[HSE06] (110) OsP₄Ru surface (space group P2/m, monoclinic), 7.5 Å film (remark: doubtful: it includes the strain energy of another functional's geometry): specific surface energy = 1.88 J/m^2
[vdW-DF-cx] FeGeOSe (space group Pca2₁, orthorhombic), isolated sheet, 2 layers (remark: not the ground state; doubtful: the cells may differ in a second way, such as a distortion that only some of them made, so their differences needn't come from the stated change): workfunction = 4.46 eV
[SG4] RhPtPd2Ga2, (110) film, about 7 Å thick (on the ordered crystal's own axes), with Al for the outermost Ga: N(E) within ~0.2 eV of E_F = 0.577 states/eV per atom
[LDA] (110) NbTi₂Zn₃ surface (space group P4/mmm, tetragonal), 4.0 Å film (remark: doubtful: it includes the strain energy of another functional's geometry): specific surface energy = 2.03 J/m^2
[HSE06] AgAlSSe (space group I2₁2₁2₁, orthorhombic), substitutional Mg impurity at the Al site (MgAl), 1 in 8: computed largest spacing between adjacent energy levels near the Fermi level = 2.393 eV, computed electronic gap between occupied and empty levels = 0.000 eV, maximum atom-resolved spin moment = 0.126 μB
[r²SCAN] Mo3N2 (space group R-3m), P substituting for N, 1 in 14: N(E) within ~0.4 eV of E_F = 0.514 states/eV per atom
[r2SCAN+D3(BJ)] HfZr2Se2Te4 (space group Cm): average spacing between neighboring layers = 6.616 Å
[PBEsol] (010) BrF₂NaSn surface (space group P2₁/m, monoclinic), 6.1 Å film: EA = 1.98 eV
[HISS] RbSnCl₃ (rubidium tin trichloride) (space group P2₁/m, monoclinic), (100) slab, 10.9 Å film: EA = 2.34 eV
[PBEsol+SOC] Br₃InSn (space group R3̄, rhombohedral): computed bandgap = 1.71 eV
[HSE06] (110) PdTe₄Y₅ surface (space group I4/m, tetragonal), 13.4 Å film: workfunction = 3.29 eV
[mBEEF] Nb₂Pd₉Sb (space group P4/mmm, tetragonal): N(E) within ~0.4 eV of E_F = 0.621 states/eV per atom
[r²SCAN] ZrPd6Si4 (space group P-6m2), Pt substituting for Pd (11-fold site), 1 in 36: substitution energy = -0.25 eV
[SevenNet-0 (machine-learned potential)] TiNb2 (space group Cmcm) (remark: doubtful: it relaxed to a cell whose proportions differ from the given one's by over 8%): formation energy = 0.00 eV per atom
[r2SCAN+SOC] HfNi₅Sc₄ (space group P4/mmm, tetragonal), neutral Sc on the Hf site (ScHf), 40-atom cell, from the pure elements (remark: doubtful: it includes the strain energy of another functional's geometry): energy of formation = -0.11 eV
[r2SCAN+SOC] AgGa₂Pd₂Sc (space group P3̄m1, trigonal), neutral Pd on the Ag site (PdAg), 36-atom cell, from the pure elements: energy of formation = -1.10 eV